orthorhombic Rh2MnZr3 (space group Cmmm) | DFT (r2SCAN) | electric field gradient V_zz at Mn: 1.37 ×10²¹ V/m² | Mn quadrupolar asymmetry parameter η_Q: 0.36 | absolute value of eQV_zz/h at the manganese nucleus: 10.9 MHz | highest NQR transition frequency for Mn: 3.19 MHz
Ir2MnGa (space group P4/mmm) | DFT (r2SCAN) | electric field gradient V_zz at Mn: 1.29 ×10²¹ V/m² | Mn quadrupolar asymmetry parameter η_Q: 0.10 | absolute value of eQV_zz/h at the manganese nucleus: 10.3 MHz | highest NQR transition frequency for Mn: 3.09 MHz | electric field gradient V_zz at Ga: -2.02 ×10²¹ V/m² | Ga quadrupolar asymmetry parameter η_Q: 0.09